the formation of CH₃CH(CH₂)OH* and H* from CH₃CH(CH₃)OH* on the Rh(111) slab with Cp preadsorbed at a surface density of 1.9 nm⁻² (lateral cell area: 1.57 nm²) was studied in RPBE//rev-vdW-DF2 (remark: any barrier to entering the layer is left out), where its energy of the transition state relative to the gas-phase reactant equals 1.48 eV.

Within TASK on r2SCAN geometries, Tl-doped SiGe (F-43m, 3.7×10²⁰ cm⁻³, 1.56% of Si sites substituted) (neutral dopants arranged periodically in an ordered alloy, fixed undoped r2SCAN cell, without spin-orbit interaction) (remark: not checked against measurements) is found to have a band velocity relative to the undoped band's (corrected for the array's band folding, at the Fermi surface) of 0.89, a spectral weight kept by the unfolded band (at the Fermi surface) of 72 %, a share of the band on Tl (at the Fermi surface) of 6.9 % and a share of the band on the replaced atom before doping (at the Fermi surface) of 0.6 %.

An O atom (neighbours Ga at 1.87 Å (which has 4 O), Zn at 1.99 Å (5 O), Zn at 2.03 Å (4 O), In at 2.29 Å (5 O)) in amorphous InGaZnO₄ generated with a cooling rate of 270 K/ps (defect-free quenched model 8 in its rearranged, lower-energy state, convolved with a 1 eV broadening function, energy axis calibrated on the observed ZnO peak) was studied in r2SCAN with half a core hole (remark: not checked against measurements; a learned potential made the glass), where its peak cross-section of the O K-edge absorption (1st of 3 peaks) equals 0.96 Mb, its peak cross-section of the O K-edge absorption (2nd of 3 peaks) equals 1.07 Mb and its peak cross-section of the O K-edge absorption (3rd of 3 peaks) equals 1.12 Mb.

A Si-on-B substitution (Si_B) in c-boron nitride (charge 0, spin 1/2, about C3v symmetry, nucleus: B with 4 N at 1.54 to 1.57 Å, 2.61 Å from the atom with the most spin, mean of 6 alike) was studied in hybrid DFT (HSE06) (remark: this charge is never the stable one; the cell is far too small for this state), where its quadrupole coupling eQVzz/h of ¹¹B equals 0.51 MHz, its field-gradient asymmetry η equals 0.77, its net spin on the atom (in its Voronoi cell) equals 0.010 electrons and its net p spin on the atom (in its PAW sphere) equals 0.003 electrons.

An ordered monolayer of the phosphonic acid C12H27O3P (R-PO(OH)2 → RPO3H* + ½ H2, R = dodecyl) on adsorbate-free ZrN(100) (molecular coverage 3.18 nm⁻², 1 per periodic cell) was studied in rev-vdW-DF2 (remark: not checked against measurements), where its reaction energy per molecule (from the uncoated surface and the gas, negative if favourable) equals -4.77 eV, its reaction energy per area (from the uncoated surface and the gas, negative if favourable) equals -15.2 eV/nm² and its work function of the uncoated surface equals 2.73 eV.

Within PBEsol on HSE06 geometries, a Zr-on-Ga substitution (Zr_Ga) in ZB gallium arsenide (charge 0, spin 1/2, about D2 symmetry, nucleus: Ga with 4 As at 2.44 to 2.46 Å, 4.06 Å from the atom with the most spin, mean of 4 alike) (remark: the isotropic part lacks core polarization) is found to have an isotropic ⁶⁹Ga hyperfine coupling a of 183 MHz and an axial ⁶⁹Ga hyperfine coupling b (A∥ = a + 2b) of 2.87 MHz.

Within B3LYP-D4/C-PCM, the first transition state in the aqueous cleavage of the Zn-O bond of Zn(OH)(H2O)2-OZn(OH)(H2O)2 (a cluster model of an oxide of In, Ga, Zn or Sn, such as IGZO or ITO) by HF with H3O⁺ (3 further explicit waters, etchant at 1 mol/L, its parts already together, a path on which the metal first binds the new group; at this point: Zn-F forms) is found to have a magnitude of the imaginary frequency of 101 cm-1.

CH₃CH(CH₃)CH₃ adsorbed on Al-terminated D023-ZrAl₃(110) was studied in rev-vdW-DF2, where its zero-point energy change on adsorption equals 0.01 eV, its net Bader charge on the adsorbate equals -0.08 e, its work function change on adsorption (one adsorbate per 1.47 nm²) equals -0.05 eV and its highest harmonic wavenumber of the adsorbate equals 2991 cm-1.

Within PBE0-D3(BJ)/SMD//B3LYP-D4, the aqueous cleavage of the Ti-O bond of TiF3-OSi(OH)3 (a cluster model of a silicate of Ti) by H2O2 (keeping its O-O bond) (3 further explicit waters, etchant at 1 mol/L, a path on which the metal first binds the new group) (remark: this method missed its lab check; the metal has fewer neighbors than in many solids, so may react far more easily than its film; the metal may hold too few waters; ωB97M-V's barriers on metals are below measured ones; forms with a further bridge, which can be much lower, were left out) is found to have a Gibbs energy barrier at 25 °C (largest rise from the reactants or any minimum reached first) of 24.8 kJ/mol and a log10 of the Eyring rate per bond in s⁻¹ (25 °C, 1 mol/L of etchant) of 8.5.

An In atom (bonded to 6 O at 2.13 to 2.37 Å) in a-InGaO (In:Ga = 2:1) (pristine, quenched model 5) was studied in LAK on r2SCAN geometries (remark: such values missed their lab check, which had only other elements; a learned potential made the glass), where its quadrupole coupling C_Q of ¹¹⁵In equals 220 MHz.

Within r2SCAN on HSE06 geometries, an Ag-on-Si substitution (Ag_Si) in zincblende Si₀.₅Ge₀.₅ (an ordered alloy, charge +1, spin 1, about Cs symmetry, nucleus: Ge with 3 Si at 2.38 to 2.39 Å and 1 Ag at 2.52 Å, with the most spin) is found to have a net spin on the atom (in its Voronoi cell) of 0.262 electrons.

A C atom (bonded to 2 H, C and S) of intact adsorbed EtSH on AlN(0001) surface with three F atoms per four surface Al atoms (coverage = 1.00/nm2) was studied in r2SCAN ΔSCF on r2SCAN+rVV10 geometries (remark: its lab check passed, but had no case like this; the slab has an unscreened polarization field; the slab's own field lowers the top's lines by roughly 0.55 eV against the substrate's; a bond of the surface opens), where its core-level C 1s binding energy (from the vacuum level of the adsorbate-free surface, calibrated to one measured line) equals 291.84 eV.

Within PBE0-D3(BJ)//ωB97X-D3(BJ), the product complex of the gas-phase reaction Hf(CH3)2Cp2 + Si(NH2)4 → Hf(CH3)2(NH2)Cp + Si(NH2)3(cyclo[CHCHCHCHCH]) (singlet; second reactant: a molecular model of an amino group; surface modeled: silicon nitride) (remark: not checked against measurements) is found to have an enthalpy at 298 K relative to the separated reactants of 91.0 kJ/mol.

Within DFT-PBEsol, the band of the symmetric N-C stretch of CH3 bonded to N (one mode per cell) at the reacting site before the step NMe2* → MeN=CH2* + H* (earlier: NMe2 is adsorbed alone) on uncovered (0001) face of ruthenium (A_cell = 1.0 nm²) (remark: not checked against measurements) is found to have an infrared intensity (per cell, field normal to the surface) of 3.8 km/mol.

Pt on Ga's site in Ga7AlAs8 in F-43m (an ordered alloy, on the 4a site with 4 As neighbours at a mean 2.46 Å) was studied in r2SCAN with HSE06 band edges (remark: such peaks were too low in GaN), where its emission peak if radiative (hole capture at charge -1) equals 0.75 eV.

a bilayer of α-In2Se3-type Ga2Te3 (fourfold side down) sliding from AbBcA BaAcB to AbBcA CbBaC stacking (atomic planes listed from the bottom, A/B/C for anions and a/b/c for cations) was studied in rev-vdW-DF2 (remark: not checked against measurements; a layer's own planes slip at some shifts, so it may keep its form only by symmetry), where its lattice constant (fixed at the lone layer's) equals 4.119 Å.